Crystal, Space group, Functional, Remark, Calculated minimum vertical gap between the valence and conduction bands [eV]
KErIn2Br6, "R3, No. 146", hybrid DFT (HSE06), 4f levels left out, 4.16